## K2TcFCl5 (space group I4mm)
r2SCAN results
formation energy per atom: -1.7 eV/atom